{"formula": "Mo2C", "sg": "Pnnm", "xc": "r2SCAN", "DOS near E_F (about ±0.2 eV) [states/eV per atom]": 0.544}
{"formula": "Sc5Ru4Rh(110)", "sg": "P4/mmm", "case": "9.0 Å slab", "xc": "r2SCAN+SOC", "DOS near E_F (about ±0.2 eV) [states/eV per atom]": 0.792}
{"formula": "Pd2AsTe(11-20)", "sg": "P-6m2", "case": "4.0 Å slab", "xc": "r2SCAN+SOC", "remark": "doubtful", "DOS near E_F (about ±0.2 eV) [states/eV per atom]": 0.726}
{"formula": "CaMgYZn", "sg": "F-43m", "case": "(110) surface, 10.4 Å film", "xc": "LDA", "DOS near E_F (about ±0.2 eV) [states/eV per atom]": 0.906}
{"formula": "BaPt2InSn", "sg": "P21/m", "xc": "SCAN+rVV10", "DOS near E_F (about ±0.2 eV) [states/eV per atom]": 0.550}
{"formula": "Rh2Pt", "sg": "P-3m1", "xc": "optB86b-vdW", "DOS near E_F (about ±0.2 eV) [states/eV per atom]": 1.616, "avg. Fermi velocity v_F [10⁵ m/s]": 4.077}
{"formula": "CaMg2Y3", "sg": "P4/mmm", "case": "(110) surface, 7.9 Å film", "xc": "SG4", "DOS near E_F (about ±0.2 eV) [states/eV per atom]": 1.251}
{"formula": "YZrAs", "sg": "I4/mmm", "case": "(100) surface, 4.0 Å film", "xc": "HSE06", "DOS near E_F (about ±0.2 eV) [states/eV per atom]": 1.030}